Computed values

## H at an interstitial site in amorphous In-Ga oxide (In:Ga = 1:2 at. ratio), averaged over sites
DD-PBE0 + transition-state theory with r2SCAN prefactors results
remark: a learned potential made the glass; not checked against measurements; in r2SCAN it would probably ionise first at some sites; leaves out hops that are too fast for the theory, which lowers the mean
log10 of the lowest-barrier hop's rate per second (charge -1, H moves among the metals, at 100 °C): 0.6

## silanol-terminated SiO2(101) in the α-cristobalite structure, αOH = 4.9 OH/nm² (single silanols only), reaction O-VO(OiPr)2* + H2O → O-VO(OH)(OiPr)* + iPrOH (co-reactant's ligand exchange; following O-H* + VO(OiPr)3 → O-VO(OiPr)2* + iPrOH; the grafted V is bonded to one O of the surface), 1.63 nm² simulation cell
HSE06-D3(BJ)//r2SCAN+rVV10 results
remark: r2SCAN+rVV10 missed its lab check on barriers; the reference surface relaxed to a lower form
activation barrier (from the adsorbed state): 0.83 eV
transition-state energy (relative to the separated reactants): 0.14 eV
reverse barrier (from the adsorbed products): 0.64 eV
overall barrier (largest rise from any state to a later one, desorption included): 1.02 eV

## the gas-phase abstraction Co(EtCp)2 + H → Co(cyclo[C(CHCH3)CHCHCHCH])(EtCp) + H2
transition-state theory with Eckart tunneling on ωB97M-V//ωB97X-D3(BJ) results
remark: not checked against measurements
log10 of the rate constant in cm³ molecule⁻¹ s⁻¹ (100 °C, high-pressure limit): -12.8
log10 of the rate constant in cm³ molecule⁻¹ s⁻¹ (200 °C, high-pressure limit): -12.4
log10 of the rate constant in cm³ molecule⁻¹ s⁻¹ (300 °C, high-pressure limit): -12.1
log10 of the rate constant in cm³ molecule⁻¹ s⁻¹ (400 °C, high-pressure limit): -11.8

## InAl3P4 (space group P-43m), interstitial Ta, an ordered alloy, with the pure elements as reservoirs
DFT-HSE06 results
remark: a lower state may be missing; a hybrid suits this metal reservoir poorly; not checked against measurements
formation energy with Fermi level in mid gap: 3.52 eV
most stable charge with Fermi level in mid gap: 2 e
formation energy with Fermi level at valence band top (charge +4): 0.80 eV
formation energy with Fermi level at valence band top (charge +2): 1.11 eV
formation energy with Fermi level at valence band top (charge +1): 2.38 eV
formation energy with Fermi level at valence band top (charge 0): 4.20 eV